DFT results

- Fe2PtNi (I-4m2), (100) face, slab thickness = 3.7 Å: vdW-DF2 work function 4.32 eV
- Ti2Pd2Ag (P4/mbm), (100) face, slab thickness = 14.8 Å: HSE work function 3.94 eV
- Sc2CuGa2 (C2/m), (010) face, slab thickness = 8.2 Å: r²SCAN work function 3.93 eV
- Ba2Au2SnAs (P-6m2), (11-20) surface, 6.9 Å film: HSE work function 3.35 eV